DFT results

SevenNet-0 (machine-learned potential) run on Ag4Hg2Sn2Se3S5 (P1) finished: heat of formation = -0.25 eV per atom